{"compound": "Ba1 Mn1 O6 Ru1", "space_group": "P312", "method": "r2SCAN+U", "other spins edge below the valence band top [eV]": 0.65, "other spins edge above the conduction band bottom [eV]": 0.61}
{"compound": "NiRh2Ir2", "space_group": "Immm", "method": "DFT-r2SCAN", "mean interband ε2 from 800 to 2500 nm": 103}
{"compound": "N6 Th3 W1", "space_group": "Cmc21", "method": "DFT-r2SCAN", "distance to the next valence band [eV]": 0.11}
{"compound": "Co1 Mn3 Sc2", "space_group": "C2/m", "method": "DFT-r2SCAN", "field gradient Vzz (Sc) [×10²¹ V/m²]": -1.22, "field gradient's asymmetry (Sc)": 0.76, "quadrupole coupling size (Sc) [MHz]": 6.51, "highest NQR line (Sc) [MHz]": 1.31, "field gradient Vzz (Co) [×10²¹ V/m²]": -2.34, "field gradient's asymmetry (Co)": 0.24}
{"compound": "Y6Bi2SbSe3", "space_group": "C2/m", "method": "r2SCAN+rVV10", "unscreened plasma energy of free electrons [eV]": 3.76, "least unscreened plasma energy over polarisations [eV]": 3.50, "lowest plasmon [eV]": 15.38, "sunlight absorbed by an opaque piece [%]": 60, "daylight through a 10 nm film [%]": 51, "width of hyperbolic range [eV]": 0.00}
{"compound": "Ag1 Pd8 Te2", "space_group": "Cm", "method": "DFT-r2SCAN", "volume [Å³/atom]": 17}
{"compound": "Al2 Ga1", "space_group": "Fddd", "method": "DFT-r2SCAN", "mean Bader basin volume (Ga) [Å³]": 20.2, "mean Bader basin volume (Al) [Å³]": 14.7}
{"compound": "C8H16CaO9P2", "space_group": "C2/c", "method": "r2SCAN+rVV10", "hole mass (at 13° from c) [m_e]": 6.6, "hole mass (along b) [m_e]": 16, "hole mass (at 13° from the normal to the bc plane) [m_e]": 27}
{"compound": "HfTiRh4Zn2", "space_group": "P4/mmm", "method": "DFT-r2SCAN", "formation energy [eV/atom]": -0.9}
{"compound": "Ac3 Bi1 Rb4 S8", "space_group": "R-3m", "method": "r2SCAN+rVV10", "hole mass (in the ab plane) [m_e]": 1.4, "hole mass (along c) [m_e]": 20}
{"compound": "Ce3PdPt2InSn2", "space_group": "Amm2", "method": "DFT-r2SCAN", "electrons per atom (filled shells, Ce 5d)": 2.2, "band centre from the Fermi level (filled shells, Ce 5d) [eV]": -2.65, "electrons per atom (filled shells, Ce 4f)": 1.2, "band centre from the Fermi level (filled shells, Ce 4f) [eV]": -0.26, "electrons per atom (filled shells, Pd 4d)": 9.2, "band centre from the Fermi level (filled shells, Pd 4d) [eV]": -3.54}
{"compound": "Al3 Ge2 Rh1 Zr3", "space_group": "P-62m", "method": "DFT-r2SCAN", "electrons per atom (filled shells, Ge 4s)": 1.2, "band centre from the Fermi level (filled shells, Ge 4s) [eV]": -9.88, "electrons per atom (filled shells, Ge 4p)": 3.0, "band centre from the Fermi level (filled shells, Ge 4p) [eV]": -3.87}